DFT results

Crystal	Symmetry	System	Theory	Remark	Result
CuZr	#8	under biaxial strain of +2% in the (010) plane	EAM (force field)	doubtful: it relaxed to a cell whose proportions differ from the given one's by over 8%	E_strain 6.873 meV per atom; mean in-plane normal stress in the tension-positive convention 2.972 GPa
SrIn2As2	P63/mmc	-2.4% uniaxial strain along [11-20]	GGA-PBEsol	-	E_strain 4.161 meV per atom; uniaxial tensile stress (negative in compression) -1.971 GPa
ordered Cd0.75Zn0.25S	#6	(001) in-plane biaxial strain of +1%, no out-of-plane cell relaxation	PET-MAD-S 1.6 (machine-learned potential)	-	E_strain 2.077 meV per atom; mean in-plane normal stress in the tension-positive convention 1.370 GPa
ordered Zr0.2Ti0.8N	#166	under biaxial strain of +1.6% in the (10-10) plane	GFN1-xTB (tight binding)	-	E_strain 6.582 meV per atom; mean in-plane normal stress in the tension-positive convention 6.428 GPa
ordered Mg0.25Zn0.75O	#156	(0001) in-plane biaxial strain of +2%, no out-of-plane cell relaxation	rigid-ion Morse (force field)	-	E_strain 9.192 meV per atom; mean in-plane normal stress in the tension-positive convention 5.990 GPa
silicon(IV) selenide (SiSe2)	#5	under biaxial strain of -2% in the (001) plane	GGA-PBEsol	-	E_strain 4.651 meV per atom; mean in-plane normal stress in the tension-positive convention -1.062 GPa
In2Ga2AlN5	R3m	+1% uniaxial strain along [11-20]	DFT-LDA	-	E_strain 0.967 meV per atom; uniaxial tensile stress (negative in compression) 3.137 GPa
ordered Sn0.2Si0.8C	#156	under biaxial strain of -0.75% in the (0001) plane	MACE-MPA-0 (machine-learned potential)	-	E_strain 1.890 meV per atom; mean in-plane normal stress in the tension-positive convention -3.525 GPa
Sc2GaAlO6	#187	under biaxial strain of -1% in the (0001) plane	SevenNet-l3i5 (machine-learned potential)	-	E_strain 2.081 meV per atom; mean in-plane normal stress in the tension-positive convention -3.103 GPa
VWC2	P-6m2	+2.25% shear strain between [1-100] and [0001]	PET-OMAD-S (machine-learned potential)	-	E_strain 2.154 meV per atom; shear component of the stress tensor 2.816 GPa
InBAsP	#31	under biaxial strain of -0.8% in the (001) plane	PET-OMAD-S+D3(BJ) (machine-learned potential)	-	E_strain 1.135 meV per atom; mean in-plane normal stress in the tension-positive convention -1.257 GPa
Sc3GaAl2N6	#38	under biaxial strain of +2.4% in the (100) plane	PET-OMat-S+D3(BJ) (machine-learned potential)	-	E_strain 14.27 meV per atom; mean in-plane normal stress in the tension-positive convention 7.589 GPa
MnFe2Ni9	#65	under biaxial strain of +1.5% in the (100) plane	MEAM (force field)	-	E_strain 5.065 meV per atom; mean in-plane normal stress in the tension-positive convention 4.736 GPa
RbKHgO2	#107	+1.2% [001] uniaxial strain	GGA-PBE	-	E_strain 0.586 meV per atom; uniaxial tensile stress (negative in compression) 0.665 GPa
Mg3ZnSe4	R-3m	+2.25% shear strain between [0001] and [1-100]	PET-OMat-S (machine-learned potential)	-	E_strain 1.033 meV per atom; shear component of the stress tensor 0.741 GPa
GaAl2BP4	#6	under biaxial strain of +1% in the (001) plane	GFN1-xTB (tight binding)	-	E_strain 1.437 meV per atom; mean in-plane normal stress in the tension-positive convention 1.196 GPa